HSE06 with spin–orbit coupling gives Pt5AlP [P4/mmm] a Seebeck coefficient along a at zero doping and T = 300 K of 0 μV/K, a Seebeck coefficient along a at zero doping and T = 600 K of 1 μV/K, a Seebeck coefficient along a at zero doping and T = 900 K of 3 μV/K, a Seebeck coefficient Sc of the undoped material at 300 K of 1 μV/K, a Seebeck coefficient Sc of the undoped material at 600 K of 0 μV/K and a Seebeck coefficient Sc of the undoped material at 900 K of -2 μV/K.

r2SCAN with spin–orbit coupling predicts that zirconium(IV) selenide [R-3m] (remark: The undoped crystal's own electrons and holes change the coefficient by 10 μV/K or more up to 10¹⁹ per cm³ at 600 K and up to 10¹⁹ at 900 K, and the second set's often at heavier doping and lower temperature too. Those values, of which some even have their sign reversed, hang on the gap, and on giving electrons and holes the same relaxation time. r2SCAN usually makes a gap too narrow. HSE06 gives these bands a gap of 0.71 eV) has a 300 K intrinsic carrier concentration of 6.1e+15 per cm³, a 600 K intrinsic carrier concentration of 1.2e+18 per cm³ and a 900 K intrinsic carrier concentration of 1e+19 per cm³.

r2SCAN meta-GGA gives NiSi2 [Fm-3m] (at 300 K) a frequency at 50% cumulative lattice thermal conductivity of 141 cm⁻¹ and a frequency at 90% cumulative lattice thermal conductivity of 293 cm⁻¹.

r2SCAN+rVV10 and r2SCAN gives ordered MgSnAs0.5P1.5 [C2] an elastic stiffness constant C44 of 36.3 GPa, an elastic stiffness constant C55 of 24.6 GPa, an elastic stiffness constant C66 of 38.8 GPa, an elastic stiffness constant C15 of -11.8 GPa, an elastic stiffness constant C25 of 1.1 GPa and an elastic stiffness constant C35 of 9.4 GPa.

r2SCAN meta-GGA predicts that RbSr(CO3)F [P-6m2] has a formation energy relative to the convex hull of 0.0 meV atom⁻¹, a cohesion energy of 5.40 eV/atom and a density of 3.60 g/cm3.

r2SCAN meta-GGA predicts that ZnAl4As4Se [R3m] has a formation energy per atom of -0.67 eV/atom.

r2SCAN meta-GGA gives La2Si3O9 [P63/m] a vibrational contribution to the free energy at 50 K of 84 meV atom⁻¹, a vibrational contribution to the free energy at 100 K of 83 meV atom⁻¹, a vibrational contribution to the free energy at 200 K of 74 meV atom⁻¹, a vibrational contribution to the free energy at 298 K of 58 meV atom⁻¹, a vibrational contribution to the free energy at 600 K of -21 meV atom⁻¹ and a vibrational contribution to the free energy at 1000 K of -179 meV atom⁻¹.

r2SCAN+rVV10 gives BaAl2Te2Se2 [Cccm] an rms displacement of Ba along the a axis at 298 K of 0.160 Å, a square root of the b-axis mean-square displacement of Ba at 298 K of 0.132 Å, a r.m.s. amplitude of thermal vibration of Ba along the c-axis at T = 298 K of 0.114 Å, an rms displacement of Al along the a axis at 298 K of 0.096 Å, a square root of the b-axis mean-square displacement of Al at 298 K of 0.120 Å and a r.m.s. amplitude of thermal vibration of Al along the c-axis at T = 298 K of 0.127 Å.

HSE06 with spin–orbit coupling gives electrons in ordered AgIn0.5Al0.5Se2 [I-4] a 600 K Seebeck coefficient when doped to 1e+18 carriers per cubic centimeter of -338 μV/K, a 600 K Seebeck coefficient when doped to 1e+19 carriers per cubic centimeter of -158 μV/K and a 600 K Seebeck coefficient when doped to 1e+20 carriers per cubic centimeter of -49 μV/K.

r2SCAN meta-GGA predicts that double perovskite Ca2GaNbO6 (temperature: 300 K) has a lattice contribution to the thermal conductivity along a within one grain of size 100 nm of 4.4 W m-1 K-1, a lattice thermal conductivity along the b axis within a single 100 nm grain of 4.1 W m-1 K-1 and a single-grain lattice thermal conductivity κl (c axis, 100 nm grain) of 4.4 W m-1 K-1.

r2SCAN meta-GGA gives YbBi2O4Br [P4/mmm] (temperature: 300 K) a median heat-carrier speed in the least thermally conductive direction of 1.4 km s⁻¹ and a median τph (heat carriers, lowest-κ direction) of 39 ps.

r2SCAN with spin–orbit coupling predicts that electrons in AgVOF4 [P21/c] (remark: The undoped crystal's own electrons and holes change the coefficient by 10 μV/K or more up to 10¹⁸ per cm³ at 900 K, and the second set's often at heavier doping and lower temperature too. Those values hang on the gap, and on giving electrons and holes the same relaxation time. r2SCAN usually makes a gap too narrow. HSE06 gives these bands a gap of 3.22 eV; The electrons are so heavy that they may hop rather than move in bands, which the calculation assumes) has a 900 K Seebeck coefficient when doped to 1e+18 carriers per cubic centimeter of -742 μV/K, a 900 K Seebeck coefficient when doped to 1e+19 carriers per cubic centimeter of -662 μV/K, a 900 K Seebeck coefficient when doped to 1e+20 carriers per cubic centimeter of -465 μV/K and a 900 K Seebeck coefficient when doped to 1e+21 carriers per cubic centimeter of -263 μV/K.

r2SCAN+rVV10 and r2SCAN gives BaCaMgAs2 [Cmc21] an elastic stiffness constant C44 of 25.1 GPa, an elastic stiffness constant C55 of 33.4 GPa and an elastic stiffness constant C66 of 43.5 GPa.

r2SCAN with spin–orbit coupling predicts that electrons in BiInO3 [Pnma] has a maximum power factor divided by relaxation time at 300 K with a Seebeck coefficient magnitude of at least 100 μV/K of 10 ×10¹⁰ W/(m K² s).

r2SCAN meta-GGA gives Cs5Au3H [I4/mcm] a calculated energy band gap of 0.00 eV.

r2SCAN meta-GGA gives TbBS3 [Pna21] a na of 2.450, a refractive index for light polarized along the b axis of 2.516 and a n (E ∥ c) of 2.528.

r2SCAN meta-GGA gives La2YInO6 [P21/c] an average frequency weighted by the La partial VDOS of 127 cm⁻¹, an average frequency weighted by the Y partial VDOS of 206 cm⁻¹, an average frequency weighted by the In partial VDOS of 177 cm⁻¹ and an average frequency weighted by the O partial VDOS of 359 cm⁻¹.

r2SCAN+U predicts that ZnIn2CrO6 [P1] (temperature: 600 K) has a frequency at 50% cumulative lattice thermal conductivity of 56 cm⁻¹ and a frequency at 90% cumulative lattice thermal conductivity of 159 cm⁻¹.

r2SCAN with spin–orbit coupling predicts that electrons in BaTaS3 [P63/mmc] (remark: The undoped crystal's own electrons and holes change the coefficient by 10 μV/K or more up to 10²¹ per cm³ at 300 K, up to 10²¹ at 600 K and up to 10²¹ at 900 K, and the second set's often at heavier doping and lower temperature too. Those values, of which some even have their sign reversed, hang on the overlap, and on giving electrons and holes the same relaxation time. r2SCAN can close a real gap) has a peak τ-scaled power factor σS²/τ at 300 K of 0.0017 ×10¹⁰ W/(m K² s).

HSE06 with spin–orbit coupling predicts that holes in UH12C8O6 [P-1] has a 300 K Seebeck coefficient when doped to 1e+18 carriers per cubic centimeter of 684 μV/K, a 300 K Seebeck coefficient when doped to 1e+19 carriers per cubic centimeter of 486 μV/K, a 300 K Seebeck coefficient when doped to 1e+20 carriers per cubic centimeter of 289 μV/K and a 300 K Seebeck coefficient when doped to 1e+21 carriers per cubic centimeter of 109 μV/K.

r2SCAN+rVV10 gives chalcopyrite ZnSiSb2 (temperature: 600 K) a lattice contribution to the thermal conductivity along a within one grain of size 100 nm of 4.3 W m-1 K-1, a lattice thermal conductivity along the b axis within a single 100 nm grain of 4.3 W m-1 K-1 and a single-grain lattice thermal conductivity κl (c axis, 100 nm grain) of 3.5 W m-1 K-1.

r2SCAN meta-GGA predicts that zinc nitride fluoride [Pna21] (remark: signs depend on the cell's orientation) has a r51^ion of -0.99 pm/V, a r13^ion of 1.52 pm/V, a r23^ion of 0.78 pm/V, a r42^ion of -0.63 pm/V and a r33^ion of -0.46 pm/V.

r2SCAN+rVV10 gives CsRb3Se2 [Pmc21] an rms displacement of Cs along the a axis at 298 K of 0.177 Å, a square root of the b-axis mean-square displacement of Cs at 298 K of 0.187 Å, a r.m.s. amplitude of thermal vibration of Cs along the c-axis at T = 298 K of 0.174 Å, an rms displacement of Rb along the a axis at 298 K of 0.182 Å, a square root of the b-axis mean-square displacement of Rb at 298 K of 0.172 Å and a r.m.s. amplitude of thermal vibration of Rb along the c-axis at T = 298 K of 0.196 Å.

r2SCAN meta-GGA predicts that CdSb2O6 [P-31m] has a frequency of the strongest IR mode of 525 cm⁻¹, an absolute infrared intensity of the most intense band of 2792 km/mol, a total infrared absorption intensity of 5580 km/mol and a highest polar longitudinal optical phonon frequency of 698 cm⁻¹.